Simulation summary

compound & case & theory & remark & top-minus-bottom electron barrier asymmetry at D = 0, expressed as a voltage [V] \\
\hline
orthorhombic (Pca2_1) Hf$_{0.5}$Zr$_{0.5}$O$_{2}$(001) ferroelectric capacitor with Mo(110) electrodes at zero bias & 8 cation planes thick, ordered alloy, bcc Mo strained to fit the film, abrupt single-domain model, polarization counted from cubic fluorite, with W in place of the metal of the electrode's first plane at its top interface & RPBE on r²SCAN+rVV10 geometries & not checked against measurements; such voltages were far off in lab checks, mostly with the wrong sign & 0.16 \\
a shorted capacitor of polar (Pca21) Hf0.5Zr0.5O2 (111) between Pt(111) electrodes & 6 cation planes thick, ordered alloy, fcc Pt strained to fit the film, abrupt single-domain model, polarization counted from cubic fluorite, with 1/2 O added and 1/2 H added for each outermost cation at its top interface & TASK on r²SCAN+rVV10 geometries & not checked against measurements; an electrode reconstructed; such voltages were far off in lab checks, mostly with the wrong sign & 0.51 \\
Pt(111)/w-Al$_{0.67}$Sc$_{0.33}$N(0001)/Pt(111) capacitor in short circuit & 8 cation planes thick, ordered alloy with zigzag chains of the rarer cation, fcc Pt strained to fit the film, single domain, with In in place of all the outermost cations at its top interface & LDA on r²SCAN+rVV10 geometries & not checked against measurements; a band edge is near the Fermi level in r2SCAN+rVV10, so carriers may spill into the film; an interface reacted; such voltages were far off in lab checks, mostly with the wrong sign & 0.77 \\
a shorted capacitor of polar (Pca21) ZrO2 (001) between W(110) electrodes & 8 cation planes thick, bcc W strained to fit the film, abrupt single-domain model, polarization counted from cubic fluorite, with 1/2 O added for each outermost cation at its top interface & r²SCAN+rVV10 & not checked against measurements; such voltages were far off in lab checks, mostly with the wrong sign & -0.33 \\
a shorted capacitor of polar (Pca21) Hf0.5Zr0.5O2 (001) between W(110) electrodes & 8 cation planes thick, ordered alloy, bcc W strained to fit the film, abrupt single-domain model, polarization counted from cubic fluorite, with 1/2 H added for each outermost cation at its top interface & r²SCAN+rVV10 & not checked against measurements; such voltages were far off in lab checks, mostly with the wrong sign & 0.02 \\
tetragonal-phase (P4mm) PbTiO$_{3}$ (001) capacitor with a SrO-ended SrRuO$_{3}$(001) lower electrode and a Pd(001) upper electrode, shorted & 17 cation planes thick, ending in TiO2, cubic perovskite SrRuO3 and fcc Pd strained to fit the film, abrupt single-domain model & LDA on r²SCAN+rVV10 geometries & not checked against measurements; sensitive to spin; a band edge is near the Fermi level in r2SCAN+rVV10, so carriers may spill into the film; carriers spilled into the film in r2SCAN+rVV10, so barriers and fields reflect a pinned band edge, not the interface; such voltages were far off in lab checks, mostly with the wrong sign & -0.30 \\